According to HSE06, L12-ordered Fe<sub>3</sub>Pt (biaxially strained by +1.2% in the (110) plane) has a net magnetic moment of 2.4 μB per atom. Experimentally, unstrained Fe3Pt (Cu3Au (L1_2) type, ordered, Pm-3m) has a saturation moment per atom of 2.2 μB (extrapolated to 0 K, magnetization).